Formula; Space group; Functional; Result
Cu3 F9 K1; Amm2; r²SCAN; "ωp 2.22 eV; rms Fermi velocity ⟨v_F²⟩^(1/2) 5.80 ×10⁵ m/s; ρ0 × λ 57.8 ×10⁻¹⁶ Ω m²; minimum unscreened plasma frequency 0.14 eV; plasma frequency along the direction where it is highest 3.83 eV; product of resistivity and electron mean free path along the most favourable axis 19.3 ×10⁻¹⁶ Ω m²"
Mn1 Ru1 Si1 Ta1; F4̄3m; r²SCAN; "ε1 at 633 nm 37; optical dielectric constant (imaginary part, 633 nm) 15"